At the vdW-DF-C09 level, MgCdSe2 (space group P3m1) shows a lowest optical phonon at the zone centre (negative if imaginary) of 45.73 cm⁻¹. At the vdW-DF level, HgGe₂Br₆ (space group P-3m1, no. 164) shows a volume of 31.7 Å³/atom. At the rVV10 level, CrNbS₄ (space group P-6m2, no. 187) (remark: doubtful) shows a volume of 18.4 Å³/atom. At the GGA-PBEsol level, perovskite SrVO₃ (spins alternating (001) planes) shows a calculated band gap of 0.00 eV. According to r²SCAN, NaLiTa₂O₆ (space group Amm2, no. 38) (remark: doubtful: it includes the strain energy of another functional's geometry) has a formation energy of -2.88 eV/atom. According to PBE+D3(BJ), CuPt-ordered GaAlAs₂ (space group R3m, no. 160) has a volume of 23.0 Å³/atom. At the r²SCAN level, SrTiO3 (space group P4mm) (remark: doubtful: it includes the strain energy of another functional's geometry) shows an energy relative to the Pm-3m structure of 1.40 meV/atom. At the PBE+D3(BJ) level, InGaSeTe (space group R3m) (+1.5% biaxial strain in the (0001) plane, other dimensions held) (remark: without LO-TO splitting) shows a highest zone-center phonon frequency of 239 cm-1. According to PET-MAD-S 1.6 (machine-learned potential), ZnSiBi₂ (space group P3m1, no. 156) has a lowest optical phonon at the zone centre (negative if imaginary) of 36.57 cm⁻¹. According to RPBE, SnSiC₂ (space group P3m1, no. 156) (remark: doubtful: it includes the strain energy of another functional's geometry) has a formation energy of 0.46 eV/atom. At the PET-MAD-S 1.6 (machine-learned potential) level, Cd₄SSeTe₂ (space group Pmm2, no. 25) (remark: without LO-TO splitting) shows a highest zone-center phonon frequency of 194 cm-1. At the MACE-MPA-0 (machine-learned potential) level, MnAsS (space group Pnma, no. 62) (remark: not the ground state) shows a bulk modulus of 28 GPa.